DFT results

HSE06 run on vacant O site in low-density amorphous InGaZnO4 (mass density 4.75 g/cm³), 168-atom sample no. 1 (remark: a learned potential made the glass; not checked against measurements; the RPA puts such levels lower in energy) finished: energy of the conduction band minimum relative to the (+2/0) transition level, between each charge state's most favourable site = 0.27 eV
PBEsol ΔSCF on r2SCAN+rVV10 geometries run on amorphous SiO2 with 4.1 Si-CH3 per nm², C atom (in C3H6O; bonded to 3 H and C; one of 2 alike) of reacted acetone (turned into C4H9O (with CH3 from the slab, on Si)), coverage 0.69 per nm² (remark: not checked against measurements; one small patch, and a learned potential made the glass; other products may be lower) finished: core-level C 1s binding-energy shift (relative to C bonded to 3 H and C in gaseous acetone) = -1.28 eV
rev-vdW-DF2 run on H-transfer step from adsorbed CH3CH2OH to the Co(0001) surface, CH3CH2OH* → CH3CH2O* + H* (remark: not checked against measurements) finished: reaction energy with each species adsorbed separately = -0.85 eV
optB88-vdW//rev-vdW-DF2 run on cyclo[C(CHCH2)CHCHCHCHCH]* on Ru(10-15) (remark: the same calculation in rev-vdW-DF2 missed its lab check on binding energies) finished: Gibbs free energy change on adsorption (harmonic) at 200 °C and 10 Pa = -2.23 eV, Gibbs free energy change on adsorption (harmonic) at 300 °C and 10 Pa = -1.93 eV, Gibbs free energy change on adsorption (harmonic) at 400 °C and 10 Pa = -1.62 eV
r2SCAN run on aluminum at the Σ5 (310)[001] symmetric tilt grain boundary in fcc iridium, one solute atom per 0.94 nm² (remark: only its sign was checked against measurements) finished: solute-induced change in the work of separation per solute atom in the Rice-Wang model, lowest-energy site on either fracture surface (negative = embrittling) = -0.71 eV, ΔW_sep (solute at its lowest-energy fracture-surface site) = -0.12 J/m²
rev-vdW-DF2 run on a 6-atom Cu cluster on bare wurtzite ZnO(10-10), lowest form found, unreacted with the surface (remark: the same calculation in r2SCAN+rVV10 missed its lab check) finished: binding energy per atom relative to isolated adatoms (positive = bound) = 0.89 eV, E_(N−1) + E1 − EN (adsorbed clusters and isolated adatom) = 1.22 eV, E/atom above the bulk metal = 0.92 eV, binding energy per atom relative to free atoms (positive = bound) = 2.68 eV, dissociation energy into adsorbed 4-atom and 2-atom clusters = 1.10 eV, dissociation energy into adsorbed 3-atom and 3-atom clusters = 1.34 eV
r2SCAN+rVV10 run on cubic ZnTe [F-43m], point defect W_i finished: Q_Bader(W), q = +3 = 0.84 e, Q_Bader(W), q = +2 = 0.66 e, Q_Bader(W), q = +1 = 0.49 e, Q_Bader(W), q = 0 = 0.32 e
r2SCAN run on amorphous InGaZnO_x (In/Ga/Zn molar ratio 5/1/3), O atom (bonded to 3 In; 3.06 Å from the defect) at interstitial H (charge -1; as H on metal; nearest metals Zn at 1.7 Å, In at 1.9 Å, In at 2.9 Å, Zn at 3.1 Å and In at 3.5 Å) (remark: not checked against measurements; a learned potential made the glass; usually not the lowest form at this charge; includes a lasting rearrangement of the glass; without the cell's charged background, about 0.2 eV higher per unit of positive charge; with the core hole its sign may differ) finished: O 1s XPS binding energy shift (initial-state approximation) referenced to the mean of all O sites in the defect-free film = -0.07 eV, O 1s BE shift (initial state only, same atom, defective minus pristine) = 0.09 eV
r2SCAN run on bcc Mo(110) / Sc-terminated C15 Al2Sc(111) junction, listed from the bottom up, matched at 14:4 surface cells, strained by up to 1.9%, close-packed rows parallel (remark: an idealized interface) finished: interlayer spacing between the lower Mo and the upper Al2Sc = 2.22 angstrom, shortest cross-interface Mo-Al distance, bottom Mo to top Al2Sc = 2.61 angstrom, shortest cross-interface Mo-Sc distance, bottom Mo to top Al2Sc = 2.50 angstrom
HSE06 on r2SCAN geometries run on amorphous Ga-Zn-O with Ga:Zn = 1:5, Ga atom (neighbours O at 1.84, 1.85 and 1.89 Å; nearest metal Zn at 2.93 Å; 1.84 Å from the defect) with the most spin in its sphere at an O vacancy (charge +1; the missing O was bonded to 1 Ga and 2 Zn; nearest metals Ga at 1.8 Å, Zn at 2.0 Å, Zn at 2.7 Å, Zn at 2.8 Å and Zn at 2.8 Å) (remark: not checked against measurements; a learned potential made the glass; this method's Ga and In couplings were 30 to 70% too small in two measured radicals; the isotropic part lacks core polarization; this form is never the stable one in HSE06) finished: ⁶⁹Ga Fermi-contact hyperfine constant = 1903 MHz, smallest-magnitude ⁶⁹Ga A-tensor principal value = 1832 MHz, ⁶⁹Ga hyperfine principal value (intermediate in magnitude) = 1834 MHz, ⁶⁹Ga hyperfine principal value (largest in magnitude) = 2041 MHz
ωB97M-V//r2SCAN+rVV10 run on (110)-oriented MgF2 surface, ligand transfer F* + BCl3 → Cl* + BFCl2, which hands Cl to a top Mg atom (originally bonded to 5 F), 1.58 nm² cell (remark: not checked against measurements; the ligand ends on another atom) finished: overall reaction energy, separated reactants to separated products = -0.29 eV
HSE06-D3//r2SCAN+rVV10 run on N,N'-diisopropylformamidine adsorbed on hydroxylated α-Al2O3(0001), with 15.3 bridging OH per nm², coverage 0.73 per nm², intact (remark: not checked against measurements) finished: adsorbate binding energy Eb (more negative = stronger binding) = -1.13 eV
RPBE ΔSCF on r2SCAN+rVV10 geometries run on bare Rh(111) surface, N atom (bonded to 2 H, and to 2 Rh of the surface) of intact adsorbed NH2, coverage 1.01 per nm² (remark: not checked against measurements) finished: nitrogen 1s core-electron binding energy shift (ΔCEBE) from N bonded to 3 H in gaseous NH3, after addition of the work function of the surface without adsorbate = -2.42 eV
B2GP-PLYP-D3(BJ)//ωB97X-D3(BJ) run on Cl⁻ formation from gaseous CoCl2(NH2) by electron-induced ion-pair dissociation, leaving CoCl(NH2)⁺ (remark: not checked against measurements; an electronic state is unsure; a ground state's spin is unsure) finished: thermochemical reaction threshold ΔE(0 K) = 7.61 eV
CCSD(T)//ωB97X-D3(BJ) run on gas-phase dissociation CHF2CHF → CHF=CHF + F, parent molecule: 1,2,2-trifluoroethyl radical (remark: not checked against measurements) finished: BDE(0 K) = 2.35 eV
r2SCAN+rVV10 run on β-Si3N4(10-10) surface with 4.5 NH2 and 4.5 NH groups per nm², etch step (*N)2SiF2 + HF(g) + NH3(g) → (*N)SiF3 + *NH + NH3(g) (HF breaking the Si-N back bond, with NH3 as the proton's relay; once the site has reacted with 1 HF), 1.32 nm² cell (remark: the saddle covers only part of the step) finished: ΔE_ZPE for the barrier measured from the adsorbed state = -0.02 eV, ZPE correction to the transition-state energy (vs. separated reactants) = 0.14 eV
TASK run on interstitial oxygen near the interface between amorphous Al2O3 and bixbyite In2O3(001), 1.9 Å into the amorphous Al2O3 from interface 2, bonded to 2 Al + 1 In at charge +2, bonded to 4 Al at charge -2 (remark: one site in one model; a metastable level in HSE06; the defect moves or rebonds away from this site; its depth differs with its charge; the same calculation in HSE06 missed its lab check) finished: E(0/-1) − EV in bixbyite In2O3 = 1.66 eV, E(-1/-2) − EV in bixbyite In2O3 = 1.61 eV
ωB97M-V//ωB97X-D3(BJ) run on gas-phase dissociative electron attachment e⁻ + Ru(OMe)2 → Ru(OMe)⁻ + OCH3 (remark: not checked against measurements; a ground state's spin is unsure) finished: thermochemical reaction threshold ΔE(0 K) = 2.48 eV
RPBE at r2SCAN's lattice run on diamond cubic Si [Fd-3m], Bi on Si's site next to interstitial Cl, charge 0, C1 but nearly Cs symmetry (remark: may depend on the cell's size and k-points) finished: length of the defect's Cl-Si bond = 2.122 angstrom
r2SCAN+rVV10 run on isolated TiO2(101) slab of 3 cation layers cleaved from bulk anatase (I41/amd), bare (remark: not checked against measurements) finished: avg. bond length of surface O (CN = 2) = 1.83 angstrom, mean Bader charge qB of μ_2-O at the surface = -1.03 e, avg. bond length of surface O (CN = 3) = 1.97 angstrom, mean Bader charge qB of μ_3-O at the surface = -1.21 e
PBEsol + Boltzmann transport with a constant mean free path run on cubic Pt3Ga7 [Im-3m], r2SCAN structure (remark: the same calculation in r2SCAN missed its lab check; the mean Hall coefficient's sign depends on the scattering that is assumed) finished: Hall carrier density at 295 K from the absolute value of the average Hall coefficient = 2.34 ×10²² cm⁻³, carrier Hall mobility normalised to a mean free path of 1 nm at 295 K = 1.55 cm²/Vs
r2SCAN run on amorphous InGaZnO_x (In/Ga/Zn molar ratio 1/1/2), O atom (bonded to 1 In, 1 Ga and 1 Zn; 2.93 Å from the defect) at interstitial H (charge -1; as H on metal; nearest metals Zn at 1.8 Å, In at 1.9 Å, Zn at 2.9 Å, Ga at 3.0 Å and Zn at 3.2 Å) (remark: not checked against measurements; a learned potential made the glass; usually not the lowest form at this charge; without the cell's charged background, about 0.2 eV higher per unit of positive charge; with the core hole its sign may differ) finished: O 1s XPS binding energy shift (initial-state approximation) referenced to the mean of all O sites in the defect-free film = -0.28 eV, O 1s BE shift (initial state only, same atom, defective minus pristine) = -0.08 eV
PBE0-D3(BJ)/SMD//B3LYP-D4 run on acid hydrolysis of the Si-O bond in Si(OH)3-OH by aqueous H3O⁺, 3 further explicit waters, etchant at 1 mol/L, associative path (remark: this method missed its lab check; probably too high, as the hydronium must stay beside the bond) finished: maximum Gibbs energy rise from the reactants or any minimum to a later transition state at 25 °C = 68.3 kJ/mol, log10 of the reaction rate per bond in 1/s from the Eyring equation at 25 °C with 1 M etchant = 0.8
r2SCAN run on As substituting for Si at the coincidence interface of C54 TiSi2(001) with Ru(0001), one solute atom per 0.79 nm², matched at 1:3 surface cells, rotated by 29.9°, Ru strained by 2% and 1.4%, with a the shortest axis and c the longest (remark: not checked against measurements; an idealized interface, with no sites tried inside the Ru) finished: energy change on moving the solute from a substitutional site in bulk TiSi2 to the most stable segregation site = -0.07 eV
ωB97M-V//ωB97X-D3(BJ) run on product complex of the gas-phase ligand exchange SiH3N(CH3)2 + Zn(C2H5)2 → SiH2(CH2CH3)(N(CH3)2) + ZnH(C2H5), singlet (remark: not checked against measurements) finished: enthalpy relative to the separated reactants at 298 K = -73.9 kJ/mol
harmonic transition-state theory on RPBE//rev-vdW-DF2 run on reaction Al(N(CH3)2)3* + Ni(tmeda)Cl2* → Al(N(CH3)2)3Cl* + Ni(tmeda)Cl* on Al/Ni-terminated NiAl(110), tmeda: tetramethylethylenediamine (remark: only an estimate, as no saddle converged) finished: log10 k_fwd (s⁻¹ per site, unit coverages) at 200 °C = 2.1, log10 k_fwd (s⁻¹ per site, unit coverages) at 300 °C = 3.8, log10 k_fwd (s⁻¹ per site, unit coverages) at 400 °C = 5.1, log10 of the reverse rate coefficient in s⁻¹ per surface site at 300 °C, for unit coverages of the reacting species = 4.4
optB88-vdW//rev-vdW-DF2 run on reaction 5 Al(C2H5)3(g) + TaI5(g) → Ta(s) + 5 Al(C2H5)2I(g) + 5/2 C2H4(g) + 5/2 C2H6(g) (remark: this method missed its lab check, putting depositions too far uphill) finished: ΔEel for the reaction = -1.63 eV, ΔG at 200 °C with each gas at 1 bar = -4.42 eV, ΔG at 300 °C with each gas at 1 bar = -4.98 eV, ΔG at 400 °C with each gas at 1 bar = -5.52 eV
rev-vdW-DF2 run on reaction Co(acac)3* → Co(acac)2* + acac* on Co/Si-terminated CoSi(100), acac: acetylacetonate (remark: this method puts whole depositions too far uphill) finished: reaction energy with each species adsorbed separately = -1.73 eV
r2SCAN+rVV10//rev-vdW-DF2 run on SiH3Br(ads) on Mo5Si3(110) with Si termination (remark: the same calculation in rev-vdW-DF2 missed its lab check on binding energies) finished: Gibbs free energy change on adsorption (harmonic) at 200 °C and 10 Pa = -0.25 eV, Gibbs free energy change on adsorption (harmonic) at 300 °C and 10 Pa = 0.00 eV, Gibbs free energy change on adsorption (harmonic) at 400 °C and 10 Pa = 0.25 eV
HSE06 on r2SCAN geometries run on AlN [P6_3mc], ordered alloy formed by replacing 1 out of every 8 Al atoms with In, wurtzite structure, neutral Al7InN8 cell of symmetry P3m1, in shear on (10-10) along [-12-10], other stresses relaxed (remark: not checked against measurements; earlier instabilities weren't tested) finished: ideal shear strength (estimated at the r2SCAN peak strain) = 17.6 GPa
CCSD(T)//ωB97X-D3(BJ) run on gaseous InCp, name: (cyclopentadienyl)indium (remark: not checked against measurements) finished: IP_vert = 8.48 eV, adiabatic ionization potential = 7.88 eV
CCSD(T)//ωB97X-D3(BJ) run on SH⁻ formation from gaseous V(SH)3 by electron-induced ion-pair dissociation, leaving V(SH)2⁺ (remark: not checked against measurements; some of this molecule's thresholds have a large triples correction) finished: thermochemical reaction threshold ΔE(0 K) = 8.72 eV